First-principles data

Compound  Space group  System  Theory  Remark  Configurational energy (Imm2 ordering taken as zero) [meV atom⁻¹]
In2AsPS6  Pmmm  -  N12-SX  doubtful: it includes the strain energy of another functional's geometry  -0.299
MgCd2Zn2O5  P1  Cm order  PBEsol  -  5.621
RbKMg2BiSb  No. 25  -  HSE06  doubtful: it includes the strain energy of another functional's geometry  0.878
intermetallic Ba5Sr3Ca2Zn2  No. 107  I4mm chemical order, 29% hetero-pairs  HSE06  doubtful: it includes the strain energy of another functional's geometry  12.28